Calculated properties

crystal; functional; remark; result
Fm-3m Au(111) on Pnma GdScO3(001), fit 2; r2SCAN+rVV10; this method failed a lab check: work of separation; W_sep 1.10 J/m²
monoclinic HZO(001) [ferroelectric hafnia (100)] grown on ScAlN2(010) [wurtzite (10-10)]; r2SCAN+rVV10; -; "W_sep 2.08 J/m²; minimum distance across the interface d_min 2.06 angstrom; interface dipole potential 1.91 eV"
Fddd TiSi2(001) on Fm-3m CaS(100); r2SCAN+rVV10; this method failed a lab check: work of separation; W_sep 1.04 J/m²
titanium carbide (100) grown on vanadium diboride (10-12); r2SCAN+rVV10; -; "W_sep 4.05 J/m²; minimum distance across the interface d_min 1.67 angstrom; contact potential difference Φ(TiC) − Φ(VB2) 0.712 eV"
sodium magnesium fluoride (010) grown on bismuth dioxide (100); r2SCAN+rVV10; -; "W_sep 0.621 J/m²; minimum distance across the interface d_min 2.22 angstrom; interface dipole potential 0.922 eV"
barium stannate (110) grown on Ba2ZnO3(010), coincidence cell 2; r2SCAN+rVV10; -; "W_sep 0.680 J/m²; minimum distance across the interface d_min 2.56 angstrom; interface dipole potential 1.93 eV"
gold(100) grown on zinc gallate (110), coincidence cell 4; r2SCAN+rVV10; this method failed a lab check: work of separation; W_sep 0.982 J/m²
Pnma PbCl2(100) on F-43m CdTe(100); r2SCAN+rVV10; -; "W_sep 0.616 J/m²; minimum distance across the interface d_min 2.58 angstrom; interface dipole potential -0.446 eV"